{"compound": "VSe", "space_group": "P63/mmc", "method": "DFT (r2SCAN)", "remark": "with a line 89% as strong at 258 cm⁻¹", "strongest IR peak wavenumber [cm-1]": 204}
{"compound": "Cu3Ga2VO6", "space_group": "C2/m, #12", "method": "r²SCAN+U", "remark": "with a line 94% as strong at 431 cm⁻¹", "strongest IR peak wavenumber [cm-1]": 624}